ordered SnSe₀.₈Te₀.₂ [I4/mmm, tetragonal] by WC (remark: doubtful: it includes the strain energy of another functional's geometry) -> formation enthalpy -0.4 eV per atom